h-BN (P63/mmc), C on B's site next to C on N's site | DFT-r2SCAN | binding energy ((C_B-C_N)^{+1} formed from C_B^{+1} + C_N^{0}, positive = bound) 1.10 eV | binding energy ((C_B-C_N)^{0} formed from C_B^{+1} + C_N^{-1}, positive = bound) 2.85 eV | binding energy ((C_B-C_N)^{-1} formed from C_B^{0} + C_N^{-1}, positive = bound) 1.19 eV
ThNI (P4/nmm), interstitial H, in the growth that favours it most | r2SCAN+rVV10 with HSE06 band edges | E_form (EF at midgap) 1.40 eV